Simulation summary

Calculations on Al-for-Hf substitution at the (010)-plane 180° ferroelectric domain wall in o-phase (Pca2_1) HfO$_{2}$ (locally Pbca boundary, tetragonal motif reversed, polar layers not offset, defect with charge -1 at (0, 0, 0) in the paraelectric parent cell, 53 Å² of boundary per defect, boundary motion via O ions crossing the metal-atom plane) with LDA on r2SCAN+rVV10 geometries (remark: not checked against measurements; uncorrected for its images' field, which can attract the wall) yield an easier-direction activation barrier for a domain-wall step across the defect of 0.681 eV, an energy barrier for the domain wall to step through the defect in the harder direction of 0.861 eV, an overall DW propagation barrier across the defect site (easier direction) of 1.027 eV and an overall energy barrier for the domain wall to pass the defect, harder direction of 1.032 eV. Calculations on Sc-for-Hf substitution at the (100)-plane 180° ferroelectric domain wall in o-phase (Pca2_1) Hf$_{0.5}$Zr$_{0.5}$O$_{2}$ (with the tetragonal pattern reversed and the polar layers in register, cations ordered in planes that alternate along c, charge -1, defect at (0, 0, 0) of the non-polar parent's cell, one defect per 51 Å² of wall, wall moving with oxygen crossing the cation plane) with LDA on r2SCAN+rVV10 geometries (remark: not checked against measurements; uncorrected for its images' field, which can attract the wall) yield an easier-direction activation barrier for a domain-wall step across the defect of 0.036 eV, an energy barrier for the domain wall to step through the defect in the harder direction of 0.183 eV, an overall DW propagation barrier across the defect site (easier direction) of 0.207 eV and an overall energy barrier for the domain wall to pass the defect, harder direction of 0.238 eV. With LDA on r2SCAN+rVV10 geometries, we obtain for Sn in place of Ti at the 180° domain wall on (100) in tetragonal BaTiO3 (with a and b clamped to SrTiO3, charge 0, defect at (0.5, 0.5, 0.5) of the non-polar parent's cell, one defect per 65 Å² of wall, wall moving held flat) (remark: not checked against measurements; the defect partly reverses its neighbours; may not be converged with the cell's length) an easier-direction activation barrier for a domain-wall step across the defect of 0.183 eV, an energy barrier for the domain wall to step through the defect in the harder direction of 0.183 eV, an overall DW propagation barrier across the defect site (easier direction) of 0.386 eV and an overall energy barrier for the domain wall to pass the defect, harder direction of 0.387 eV. Calculations on substitutional C on the N site at the 180° domain wall lying in the (21$\bar{3}$0) plane of wurtzite AlN (IDB* model, kink interval 2½ cells, step mechanism: kink motion, charge: -1, wall area per defect: 82 Å²) with r2SCAN on r2SCAN+rVV10 geometries (remark: not checked against measurements; uncorrected for its images' field, which can attract the wall) yield an easier-direction activation barrier for a domain-wall step across the defect of 0.885 eV, an energy barrier for the domain wall to step through the defect in the harder direction of 0.885 eV, an overall DW propagation barrier across the defect site (easier direction) of 1.102 eV and an overall energy barrier for the domain wall to pass the defect, harder direction of 1.116 eV. With LDA on r2SCAN+rVV10 geometries, we obtain for Ge in place of Al at the 180° domain wall on (21-30) in wurtzite AlN (an IDB* with a kink every 2½ cells, whose step moves those kinks, charge +1, one defect per 82 Å² of wall) (remark: not checked against measurements; uncorrected for its images' field, which can attract the wall) an easier-direction activation barrier for a domain-wall step across the defect of 1.178 eV, an energy barrier for the domain wall to step through the defect in the harder direction of 1.179 eV, an overall DW propagation barrier across the defect site (easier direction) of 1.260 eV and an overall energy barrier for the domain wall to pass the defect, harder direction of 1.269 eV. Calculations on wz-GaN with V_N at the 180° DW on (21$\bar{3}$0) (IDB* model, kink interval 2½ cells, step mechanism: kink motion, charge: +3, wall area per defect: 87 Å²) with r2SCAN on r2SCAN+rVV10 geometries (remark: not checked against measurements; one structure has almost no gap; uncorrected for its images' field, which can attract the wall) yield an easier-direction activation barrier for a domain-wall step across the defect of 0.461 eV, an energy barrier for the domain wall to step through the defect in the harder direction of 0.475 eV, an overall DW propagation barrier across the defect site (easier direction) of 1.575 eV and an overall energy barrier for the domain wall to pass the defect, harder direction of 1.760 eV. With r2SCAN+rVV10, we obtain for substitutional Hf on the Al site at the 180° domain wall lying in the (10$\bar{1}$0) plane of wurtzite AlN (+2% in-plane (0001) biaxial strain, zigzag inversion domain wall IDB*, charge +1, wall coverage of one defect per 93 Å², sideways motion with the wall held flat) (remark: not checked against measurements; uncorrected for its images' field, which can attract the wall) an easier-direction activation barrier for a domain-wall step across the defect of 2.275 eV, an energy barrier for the domain wall to step through the defect in the harder direction of 2.313 eV, an overall DW propagation barrier across the defect site (easier direction) of 2.593 eV and an overall energy barrier for the domain wall to pass the defect, harder direction of 2.641 eV. Calculations on substitutional Gd on the Ga site at the 180° domain wall lying in the (10$\bar{1}$0) plane of wurtzite GaN (zigzag-type IDB*, defect charge state 0, defect coverage of one per 99 Å² of wall, planar wall displacement) with PBEsol on r2SCAN+rVV10 geometries (remark: not checked against measurements) yield an easier-direction activation barrier for a domain-wall step across the defect of 3.223 eV, an energy barrier for the domain wall to step through the defect in the harder direction of 3.429 eV, an overall DW propagation barrier across the defect site (easier direction) of 3.425 eV, an overall energy barrier for the domain wall to pass the defect, harder direction of 3.446 eV and a DW migration barrier, defect-free, same wall area of 3.305 eV. Calculations on substitutional F on the N site at the 180° domain wall lying in the (10$\bar{1}$0) plane of wurtzite GaN (zigzag-type IDB*, defect charge state +2, defect coverage of one per 99 Å² of wall, planar wall displacement) with HSE06 on r2SCAN+rVV10 geometries (remark: not checked against measurements; uncorrected for its images' field, which can attract the wall) yield an easier-direction activation barrier for a domain-wall step across the defect of 2.854 eV, an energy barrier for the domain wall to step through the defect in the harder direction of 3.457 eV, an overall DW propagation barrier across the defect site (easier direction) of 3.801 eV and an overall energy barrier for the domain wall to pass the defect, harder direction of 3.848 eV. Calculations on an O vacancy at the 180° domain boundary on the (010) plane in polar Pca2₁ Hf$_{0.5}$Zr$_{0.5}$O$_{2}$ (opposite sign of tetragonal distortion in the two domains, no polar-layer offset, local Pbca structure, cations layered along [001], defect of charge +2 at fractional coordinates (0.25, 0.25, 0.25) of the paraelectric parent, 4-coordinated oxygen site, wall area 53 Å² per defect, oxygen crosses the cation plane as the wall moves) with PBEsol on r2SCAN+rVV10 geometries (remark: not checked against measurements; uncorrected for its images' field, which can attract the wall) yield an easier-direction activation barrier for a domain-wall step across the defect of 1.137 eV, an energy barrier for the domain wall to step through the defect in the harder direction of 1.179 eV, an overall DW propagation barrier across the defect site (easier direction) of 1.176 eV and an overall energy barrier for the domain wall to pass the defect, harder direction of 1.241 eV. With LDA on r2SCAN+rVV10 geometries, we obtain for substitutional Yb on the Ga site at the 180° domain wall lying in the (10$\bar{1}$0) plane of wurtzite GaN (zigzag-type IDB*, defect charge state 0, defect coverage of one per 99 Å² of wall, planar wall displacement) (remark: not checked against measurements) an easier-direction activation barrier for a domain-wall step across the defect of 3.334 eV, an energy barrier for the domain wall to step through the defect in the harder direction of 3.518 eV, an overall DW propagation barrier across the defect site (easier direction) of 3.582 eV, an overall energy barrier for the domain wall to pass the defect, harder direction of 3.601 eV and a DW migration barrier, defect-free, same wall area of 3.459 eV. With r2SCAN+rVV10, we obtain for an O vacancy at the 180° domain boundary on the (010) plane in polar Pca2₁ HfO$_{2}$ (with the tetragonal pattern reversed and the polar layers in register, which is locally Pbca, at +1% biaxial strain across the polar axis, charge 0, defect at (0.25, 0.75, 0.25) of the non-polar parent's cell, 3-fold O site, one defect per 53 Å² of wall, wall moving with oxygen crossing the cation plane) (remark: not checked against measurements) an easier-direction activation barrier for a domain-wall step across the defect of 0.772 eV, an energy barrier for the domain wall to step through the defect in the harder direction of 0.822 eV, an overall DW propagation barrier across the defect site (easier direction) of 0.899 eV, an overall energy barrier for the domain wall to pass the defect, harder direction of 0.910 eV and a DW migration barrier, defect-free, same wall area of 0.860 eV. Calculations on wz-AlN with V_N at the 180° DW on (11$\bar{2}$0) (armchair inversion domain boundary, supercell charge +3, wall cross-section 107 Å² per defect, wall advancing without bending) with r2SCAN+rVV10 (remark: not checked against measurements; uncorrected for its images' field, which can attract the wall) yield an easier-direction activation barrier for a domain-wall step across the defect of 1.634 eV, an energy barrier for the domain wall to step through the defect in the harder direction of 1.634 eV, an overall DW propagation barrier across the defect site (easier direction) of 2.455 eV and an overall energy barrier for the domain wall to pass the defect, harder direction of 2.687 eV. Calculations on F-for-O substitution at the (100)-plane 180° ferroelectric domain wall in o-phase (Pca2_1) Hf$_{0.5}$Zr$_{0.5}$O$_{2}$ (with the tetragonal pattern reversed and the polar layers in register, cations ordered in planes that alternate along c, charge +1, defect at (0.25, 0.75, 0.25) of the non-polar parent's cell, 3-fold O site, one defect per 51 Å² of wall, wall moving with oxygen crossing the cation plane) with r2SCAN on r2SCAN+rVV10 geometries (remark: not checked against measurements; uncorrected for its images' field, which can attract the wall) yield an easier-direction activation barrier for a domain-wall step across the defect of 0.004 eV, an energy barrier for the domain wall to step through the defect in the harder direction of 0.291 eV, an overall DW propagation barrier across the defect site (easier direction) of 0.416 eV and an overall energy barrier for the domain wall to pass the defect, harder direction of 0.429 eV. Calculations on Zn in place of Ga at the 180° domain wall on (10-10) in wurtzite GaN (the zigzag inversion boundary IDB*, charge -1, one defect per 99 Å² of wall, wall moving held flat) with PBEsol on r2SCAN+rVV10 geometries (remark: not checked against measurements; uncorrected for its images' field, which can attract the wall) yield an easier-direction activation barrier for a domain-wall step across the defect of 3.278 eV, an energy barrier for the domain wall to step through the defect in the harder direction of 3.448 eV, an overall DW propagation barrier across the defect site (easier direction) of 3.423 eV and an overall energy barrier for the domain wall to pass the defect, harder direction of 3.448 eV. Calculations on an Sc_Al–O_N complex at the 180° domain wall lying in the (21$\bar{3}$0) plane of wurtzite AlN (IDB* model, kink interval 2½ cells, step mechanism: kink motion, charge: +1, sites: (0.333, 0.667, 0) and (0.333, 0.667, -0.5) in nonpolar parent cell coordinates, wall area per defect: 82 Å²) with r2SCAN on r2SCAN+rVV10 geometries (remark: not checked against measurements; uncorrected for its images' field, which can attract the wall) yield an easier-direction activation barrier for a domain-wall step across the defect of 0.622 eV, an energy barrier for the domain wall to step through the defect in the harder direction of 0.785 eV, an overall DW propagation barrier across the defect site (easier direction) of 1.242 eV and an overall energy barrier for the domain wall to pass the defect, harder direction of 1.400 eV. With r2SCAN on r2SCAN+rVV10 geometries, we obtain for substitutional La on the Ga site at the 180° domain wall lying in the (21$\bar{3}$0) plane of wurtzite GaN (IDB* model, kink interval 2½ cells, step mechanism: kink motion, charge: 0, wall area per defect: 87 Å²) (remark: not checked against measurements) an easier-direction activation barrier for a domain-wall step across the defect of 0.815 eV, an energy barrier for the domain wall to step through the defect in the harder direction of 0.843 eV, an overall DW propagation barrier across the defect site (easier direction) of 1.327 eV, an overall energy barrier for the domain wall to pass the defect, harder direction of 1.410 eV and a DW migration barrier, defect-free, same wall area of 1.135 eV. With HSE06 on r2SCAN+rVV10 geometries, we obtain for a positively charged hydrogen interstitial bound to N at the 180° domain wall on the (21$\bar{3}$0) plane of wurtzite AlN (IDB* model, kink interval 2½ cells, step mechanism: kink motion, charge: +1, wall area per defect: 82 Å²) (remark: not checked against measurements; the defect partly reverses its neighbours; uncorrected for its images' field, which can attract the wall) an easier-direction activation barrier for a domain-wall step across the defect of 0.792 eV, an energy barrier for the domain wall to step through the defect in the harder direction of 0.795 eV, an overall DW propagation barrier across the defect site (easier direction) of 1.571 eV and an overall energy barrier for the domain wall to pass the defect, harder direction of 1.672 eV. Calculations on N in place of O at the 180° domain wall on (100) in tetragonal PbTiO3 (with a and b clamped to SrTiO3, charge -1, defect at (0.5, 0, 0.5) of the non-polar parent's cell, one defect per 65 Å² of wall, wall moving held flat) with PBEsol on r2SCAN+rVV10 geometries (remark: not checked against measurements; uncorrected for its images' field, which can attract the wall) yield an easier-direction activation barrier for a domain-wall step across the defect of 0.322 eV, an energy barrier for the domain wall to step through the defect in the harder direction of 0.322 eV, an overall DW propagation barrier across the defect site (easier direction) of 0.364 eV and an overall energy barrier for the domain wall to pass the defect, harder direction of 0.365 eV. Calculations on a vacancy of Pb at the 180° domain wall on (110) in tetragonal PbTiO3 (with a and b clamped to SrTiO3, charge -2, defect at (0, 0, 0) of the non-polar parent's cell, one defect per 91 Å² of wall) with HSE06 on r2SCAN+rVV10 geometries (remark: not checked against measurements; uncorrected for its images' field, which can attract the wall; may not be converged with the cell's length) yield an easier-direction activation barrier for a domain-wall step across the defect of 0.326 eV, an energy barrier for the domain wall to step through the defect in the harder direction of 0.326 eV, an overall DW propagation barrier across the defect site (easier direction) of 0.549 eV and an overall energy barrier for the domain wall to pass the defect, harder direction of 0.550 eV. With LDA on r2SCAN+rVV10 geometries, we obtain for a proton bound to O at the 180° domain wall on (100) in tetragonal BaTiO3 (a and b locked to those of SrTiO$_{3}$, defect with q = +1 at (0.5, 0, 0.5) (non-polar parent cell, fractional), A$_{wall}$ = 65 Å² per defect, flat-wall switching path) (remark: not checked against measurements; the path didn't fully converge; uncorrected for its images' field, which can attract the wall; may not be converged with the cell's length) an easier-direction activation barrier for a domain-wall step across the defect of 0.409 eV, an energy barrier for the domain wall to step through the defect in the harder direction of 0.410 eV, an overall DW propagation barrier across the defect site (easier direction) of 0.409 eV and an overall energy barrier for the domain wall to pass the defect, harder direction of 0.410 eV. With PBEsol on r2SCAN+rVV10 geometries, we obtain for Ce-for-Zr substitution at the (010)-plane 180° ferroelectric domain wall in o-phase (Pca2_1) ZrO$_{2}$ (tetragonal mode in phase across the wall, in-register polar layers, 0 charge state, defect position (0, 0, 0) in nonpolar parent cell units, one defect every 54 Å² of wall, non-crossing wall motion (O within its cation tetrahedron)) (remark: not checked against measurements) an easier-direction activation barrier for a domain-wall step across the defect of 0.072 eV, an energy barrier for the domain wall to step through the defect in the harder direction of 0.188 eV, an overall DW propagation barrier across the defect site (easier direction) of 0.379 eV, an overall energy barrier for the domain wall to pass the defect, harder direction of 0.379 eV and a DW migration barrier, defect-free, same wall area of 0.098 eV. Calculations on a substitutional Mg atom occupying the Li site at the (11$\bar{2}$0) wall between 180° domains in R3c LiNbO$_{3}$ (for the Y wall, with a charge-+1 defect at (0.25, 0.25, 0.25) in rhombohedral coordinates of the non-polar parent and a wall defect density of 1 per 82 Å²) with PBEsol on r2SCAN+rVV10 geometries (remark: not checked against measurements; uncorrected for its images' field, which can attract the wall) yield an easier-direction activation barrier for a domain-wall step across the defect of 0.404 eV, an energy barrier for the domain wall to step through the defect in the harder direction of 0.444 eV, an overall DW propagation barrier across the defect site (easier direction) of 0.499 eV and an overall energy barrier for the domain wall to pass the defect, harder direction of 0.502 eV. With r2SCAN on r2SCAN+rVV10 geometries, we obtain for Gd in place of Al at the 180° domain wall on (10-10) in wurtzite AlN (the zigzag inversion boundary IDB*, charge 0, one defect per 93 Å² of wall, wall moving held flat) (remark: not checked against measurements) an easier-direction activation barrier for a domain-wall step across the defect of 3.325 eV, an energy barrier for the domain wall to step through the defect in the harder direction of 3.423 eV, an overall DW propagation barrier across the defect site (easier direction) of 3.427 eV, an overall energy barrier for the domain wall to pass the defect, harder direction of 3.464 eV and a DW migration barrier, defect-free, same wall area of 3.110 eV. Calculations on N-for-O substitution at the (010)-plane 180° ferroelectric domain wall in o-phase (Pca2_1) HfO$_{2}$ (sign-flipped tetragonal distortion, zero polar-layer shift, Pbca-like at the wall, q = -1, defect at x = 0.25, y = 0.25, z = 0.25 of the nonpolar parent cell, 4-fold O site, areal density 1/(53 Å²) on the wall, wall migration with oxygen passing through the plane of cations) with r2SCAN on r2SCAN+rVV10 geometries (remark: not checked against measurements; uncorrected for its images' field, which can attract the wall) yield an easier-direction activation barrier for a domain-wall step across the defect of 0.890 eV, an energy barrier for the domain wall to step through the defect in the harder direction of 0.890 eV, an overall DW propagation barrier across the defect site (easier direction) of 0.962 eV and an overall energy barrier for the domain wall to pass the defect, harder direction of 0.966 eV. Calculations on a proton sitting on O at the 180° domain wall parallel to (100) in the polar orthorhombic Pca2₁ phase of HfO$_{2}$ (with the tetragonal pattern reversed and the polar layers in register, charge +1, defect at (0.25, 0.75, 0.25) of the non-polar parent's cell, 3-fold O site, one defect per 51 Å² of wall, wall moving with oxygen crossing the cation plane) with PBEsol on r2SCAN+rVV10 geometries (remark: not checked against measurements; uncorrected for its images' field, which can attract the wall) yield an easier-direction activation barrier for a domain-wall step across the defect of 0.007 eV, an energy barrier for the domain wall to step through the defect in the harder direction of 0.204 eV, an overall DW propagation barrier across the defect site (easier direction) of 0.447 eV and an overall energy barrier for the domain wall to pass the defect, harder direction of 0.457 eV. With r2SCAN+rVV10, we obtain for La in place of Hf at the 180° domain wall on (010) in polar orthorhombic (Pca21) Hf0.5Zr0.5O2 (with the tetragonal pattern reversed and the polar layers in register, which is locally Pbca, cations ordered in planes that alternate along c, at +1% biaxial strain across the polar axis, charge -1, defect at (0, 0, 0) of the non-polar parent's cell, one defect per 53 Å² of wall, wall moving with oxygen crossing the cation plane) (remark: not checked against measurements; uncorrected for its images' field, which can attract the wall) an easier-direction activation barrier for a domain-wall step across the defect of 0.774 eV, an energy barrier for the domain wall to step through the defect in the harder direction of 0.854 eV, an overall DW propagation barrier across the defect site (easier direction) of 0.869 eV and an overall energy barrier for the domain wall to pass the defect, harder direction of 0.957 eV. Calculations on substitutional Nb on the Ga site at the 180° domain wall lying in the (21$\bar{3}$0) plane of wurtzite GaN (IDB* model, kink interval 2½ cells, step mechanism: kink motion, charge: +2, wall area per defect: 87 Å²) with PBEsol on r2SCAN+rVV10 geometries (remark: not checked against measurements; uncorrected for its images' field, which can attract the wall) yield an easier-direction activation barrier for a domain-wall step across the defect of 0.655 eV, an energy barrier for the domain wall to step through the defect in the harder direction of 0.659 eV, an overall DW propagation barrier across the defect site (easier direction) of 1.295 eV and an overall energy barrier for the domain wall to pass the defect, harder direction of 1.296 eV. Calculations on O in place of N at the 180° domain wall on (21-30) in wurtzite AlN (an IDB* with a kink every 2½ cells, whose step moves those kinks, at +4% biaxial strain across the polar axis, charge +1, one defect per 83 Å² of wall) with LDA on r2SCAN+rVV10 geometries (remark: not checked against measurements; uncorrected for its images' field, which can attract the wall) yield an easier-direction activation barrier for a domain-wall step across the defect of 0.456 eV, an energy barrier for the domain wall to step through the defect in the harder direction of 0.456 eV, an overall DW propagation barrier across the defect site (easier direction) of 0.696 eV and an overall energy barrier for the domain wall to pass the defect, harder direction of 0.732 eV. Calculations on N-for-O substitution at the (010)-plane 180° ferroelectric domain wall in o-phase (Pca2_1) Hf$_{0.5}$Zr$_{0.5}$O$_{2}$ (opposite sign of tetragonal distortion in the two domains, no polar-layer offset, local Pbca structure, cations layered along [001], defect of charge -1 at fractional coordinates (0.25, 0.25, 0.25) of the paraelectric parent, 4-coordinated oxygen site, wall area 53 Å² per defect, oxygen crosses the cation plane as the wall moves) with PBEsol on r2SCAN+rVV10 geometries (remark: not checked against measurements; uncorrected for its images' field, which can attract the wall) yield an easier-direction activation barrier for a domain-wall step across the defect of 0.749 eV, an energy barrier for the domain wall to step through the defect in the harder direction of 0.755 eV, an overall DW propagation barrier across the defect site (easier direction) of 0.815 eV and an overall energy barrier for the domain wall to pass the defect, harder direction of 0.827 eV. With r2SCAN+rVV10, we obtain for Sr-for-Hf substitution at the (010)-plane 180° ferroelectric domain wall in o-phase (Pca2_1) HfO$_{2}$ (locally Pbca boundary, tetragonal motif reversed, polar layers not offset, defect with charge -2 at (0, 0, 0) in the paraelectric parent cell, 53 Å² of boundary per defect, boundary motion via O ions crossing the metal-atom plane) (remark: not checked against measurements; uncorrected for its images' field, which can attract the wall) an easier-direction activation barrier for a domain-wall step across the defect of 0.821 eV, an energy barrier for the domain wall to step through the defect in the harder direction of 0.919 eV, an overall DW propagation barrier across the defect site (easier direction) of 0.985 eV and an overall energy barrier for the domain wall to pass the defect, harder direction of 1.090 eV. With HSE06 on r2SCAN+rVV10 geometries, we obtain for (Y_Hf, V_O) defect pair at the 180° domain wall parallel to (010) in the polar orthorhombic Pca2₁ phase of HfO$_{2}$ (X$_{2}$^- mode changes sign across the DW, polar layers unshifted (locally Pbca), q = +1, pair at (0, 0, 0) and (0.25, -0.25, 0.25) in the nonpolar reference cell, O_3c site, 1 pair/53 Å² of DW, DW motion by O shifts across the cation plane) (remark: not checked against measurements; uncorrected for its images' field, which can attract the wall) an easier-direction activation barrier for a domain-wall step across the defect of 1.071 eV, an energy barrier for the domain wall to step through the defect in the harder direction of 1.149 eV, an overall DW propagation barrier across the defect site (easier direction) of 1.126 eV and an overall energy barrier for the domain wall to pass the defect, harder direction of 1.149 eV.